First-principles data

Formula  Symmetry  Functional  Remark  Highest zone-center phonon [cm⁻¹]
SnSi3C2Ge2  #115  PET-MAD-S 1.6 (machine-learned potential)  without LO-TO splitting  838